Compound & Space group & Case & Theory & Remark & Result \\
\hline
LiAlSi$_{2}$O$_{6}$ & C222 & - & DD-RSH-CAM & - & theoretical widest gap near the Fermi level 9.863 eV; theoretical gap between filled and empty levels 9.863 eV \\
zinc metagermanate ilmenite & - & Rh$_\text{Zn}$ defect, 1 in 8 & DFT-PBEsol & - & net spin moment of the cell 0.926 μB; largest spin moment on one atom 0.595 μB \\
Zr$_{2}$NiS$_{4}$ & Cm & neutral Ni$_\text{S}$ defect (site 2 of 4), 35-atom cell & DFT-r2SCAN & - & mean outward shift of the defect site's first shell of neighbours -0.040 Å; largest shift of a host atom 0.057 Å \\
Ca$_{6}$ZnAl & I4/mmm & (100)-oriented surface, 13.2 Å film & HSEsol & doubtful: it includes the strain energy of another functional's geometry & surface energy 0.60 J/m² \\